Simulation summary

Rb2GaAlTe4 [Fddd] / r2SCAN+rVV10 / main component V_zz of the EFG tensor at Te -31.2 ×10²¹ V/m² / Te-site field-gradient asymmetry parameter 0.65